Simulation summary

PBEsol on HSE06 geometries gives Be on Al's site next to S on N's site in wurtzite AlN (P63mc) (charge +1, spin 1/2, about Cs symmetry, nucleus: S with 1 Be at 2.04 Å and 3 Al at 2.21 to 2.30 Å, part of the defect, 3.11 Å from the atom with the most spin) (remark: the isotropic part lacks core polarization) an A_iso(³³S) of 5.40 MHz and a uniaxial hyperfine constant (A∥ − a)/2 of sulfur-33 of 5.12 MHz. HSE06 gives a vacancy on the Hf sublattice next to S on the O site (VHf–SO) in monoclinic hafnium(IV) oxide (charge -1, spin 1/2, on the O site with 3 Hf at a mean 2.08 Å, about C1 symmetry, nucleus: S with 1 O at 1.61 Å and 2 Hf at 2.77 to 3.30 Å, part of the defect and with the most spin) (remark: this charge is never the stable one; the isotropic part lacks core polarization) an A_iso(³³S) of 36.8 MHz and a uniaxial hyperfine constant (A∥ − a)/2 of sulfur-33 of 72.5 MHz. r2SCAN on HSE06 geometries predicts that Hf on Si's site next to S on O's site in α-quartz SiO2 (P3221) (charge +3, spin 1/2, about C1 symmetry, nucleus: S with 1 O at 1.58 Å and 1 Si at 2.34 Å, part of the defect and with the most spin) (remark: the isotropic part lacks core polarization) has an A_iso(³³S) of 72.9 MHz and a uniaxial hyperfine constant (A∥ − a)/2 of sulfur-33 of 78.4 MHz. r2SCAN on HSE06 geometries gives S on the O site next to Cu on the Zn site (SO–CuZn) in wurtzite zinc monoxide (charge +1, spin 1, about Cs symmetry, nucleus: S with 1 Cu at 2.24 Å and 3 Zn at 2.29 Å, part of the defect, 2.24 Å from the atom with the most spin) (remark: another electronic state than HSE06's; the isotropic part lacks core polarization) an A_iso(³³S) of 25.4 MHz and a uniaxial hyperfine constant (A∥ − a)/2 of sulfur-33 of 14.9 MHz. r2SCAN on HSE06 geometries predicts that substitutional S next to substitutional Ga (SSi–GaSi) in diamond cubic elemental silicon (charge 0, spin 1/2, about C3v symmetry, nucleus: S with 3 Si at 2.39 to 2.40 Å and 1 Ga at 2.59 Å, part of the defect, 2.39 Å from the atom with the most spin) (remark: probably depends on the cell's size; the isotropic part lacks core polarization) has an A_iso(³³S) of 224 MHz and a uniaxial hyperfine constant (A∥ − a)/2 of sulfur-33 of 2.90 MHz.